Computed values

crystal	symmetry	system	functional	result
trigonal Hf4Nb2CN5	No. 164	-	PW91	density of electronic states g(E) within roughly 0.4 eV on either side of the Fermi level 0.252 states/eV per atom
orthorhombic Mg2CdWO6	No. 44	-	PBEsol	average volume per atom 14.9 Å³/atom
berthierite (FeSb2S4)	-	-2.4% biaxial strain in the (001) plane	PBE0	theoretical Eg 2.16 eV
BaCo4As6	C2/c	-	PBE	formation enthalpy -0.24 eV/atom
rhombohedral Ga3AlO6	No. 146	+1.5% biaxial strain in the (0001) plane	PBE	εzz (z normal to the (0001) plane) -0.946 %
orthorhombic Cd7S3Se2Te2	No. 44	+1% biaxial strain in the (010) plane, other dimensions held	PBE+D3(BJ)	mh* (harmonic average over directions) 0.402 m_0
InScSe3	P63/mmc	-	PBE0	theoretical Eg 1.41 eV
tetragonal Fe2PtPd	No. 123	-	PBEsol	formation enthalpy -0.14 eV/atom